DFT results

- (110) Sc2BC2 surface (I4/mmm), 9.4-Å-thick slab: DFT (PBE) density of states within about 0.2 eV of the Fermi level 0.315 states/eV per atom
- (100) NiCu surface (C2/m), 4.0-Å-thick slab: vdW-DF-C09 work function 5.17 eV
- (010) Na2ZnGeO4 surface (C2/m), 6.1-Å-thick slab: HSE06@PBE computed smallest direct gap 4.166 eV
- (11-20) InAlN2 surface (R3m), 6.6-Å-thick slab: DFT (PBEsol) computed band gap 1.02 eV [lab value: Al0.5In0.5N (alloy, wurtzite, P63mc): optical gap = 2.56 eV (film, sputtered on sapphire, degenerate n-type 10^20-10^21 cm-3, Burstein-Moss shifted)]